Simulation summary

Cs5CuBi2 (R-3m)
functional: PBEsol
Debye temperature (elastic): 86.25 K

MgPb7S8 (C2/m)
functional: PET-OMAD-S (machine-learned potential)
Debye temperature (elastic): 215.6 K

Mg2SnGe2O8 (C2/m)
functional: MACE-MPA-0+D3(BJ) (machine-learned potential)
Debye temperature (elastic): 470.4 K

Y6C2PS3 (C2/m)
functional: PBEsol
Debye temperature (elastic): 477.6 K

La3Al3Si (Imm2)
functional: PBEsol
Debye temperature (elastic): 273.9 K

Li2MgSnSe4 (Pc)
functional: SevenNet-0 (machine-learned potential)
Debye temperature (elastic): 187.2 K

Sn3TeO4Br2 (Amm2)
functional: MACE-MPA-0 (machine-learned potential)
remark: doubtful: it relaxed to a cell whose proportions differ from the given one's by over 8%
Debye temperature (elastic): 218.2 K

BaSrCoVO6 (F-43m)
functional: PET-OMat-S (machine-learned potential)
Debye temperature (elastic): 545.7 K

ScHf2NiCu2Al3 (Amm2)
functional: PBEsol
Debye temperature (elastic): 375.3 K

AlHfNbO6 (P42nm)
functional: PBEsol
Debye temperature (elastic): 612.1 K

Cu2CoGeO5 (C2/m)
functional: PET-OMat-S (machine-learned potential)
Debye temperature (elastic): 383.4 K

AlPtPd2 (C2/m)
functional: PBEsol
Debye temperature (elastic): 334.5 K

Mg3WN3 (Cmcm)
functional: PBEsol
Debye temperature (elastic): 561.1 K

ScZnIn2 (Cmcm)
functional: PBEsol
Debye temperature (elastic): 267.7 K

Ga3BN2P2 (P3m1)
functional: PBEsol
Debye temperature (elastic): 551.4 K

BaMgCdPAs (Cmc21)
functional: PET-MAD-S 1.6 (machine-learned potential)
Debye temperature (elastic): 204.9 K

La2Ir2Au (P2/m)
functional: PBEsol
Debye temperature (elastic): 158.6 K

Sc3BiTe2 (Immm)
functional: PBEsol
Debye temperature (elastic): 258.3 K

WB4 (Immm)
functional: r2SCAN
Debye temperature (elastic): 872.6 K

Zr2RhCo (Cmcm)
functional: MACE-MPA-0 (machine-learned potential)
Debye temperature (elastic): 280.2 K

Ti3Pt2NiSi3 (P3m1)
functional: PBEsol
Debye temperature (elastic): 418.8 K

Fe2Rh5AuAl4 (I4/mmm)
functional: MACE-MPA-0 (machine-learned potential)
remark: doubtful: it relaxed to a cell whose proportions differ from the given one's by over 8%
Debye temperature (elastic): 367.9 K

V4FeS4 (I4/m)
functional: MACE-MPA-0 (machine-learned potential)
Debye temperature (elastic): 419.2 K

CoAg3Ti4 (C222)
functional: EAM (force field)
Debye temperature (elastic): 286.4 K